When Ba6BiSe2I3 (C2/m) is calculated with r2SCAN+rVV10, the Ba-5d N(EF) per eV per Ba atom is 0.66, the Bi-6s N(EF) per eV per Bi atom is 0.001, the Bi-6p N(EF) per eV per Bi atom is 0.063, the Se-4p N(EF) per eV per Se atom is 0.026 and the I-5p N(EF) per eV per I atom is 0.031. When PbNi2F6 (P-31m, #162) is calculated with r2SCAN+U, the ab-plane effective electron mass is 7.1 m_e and the effective electron mass in the c direction is 5.6 m_e.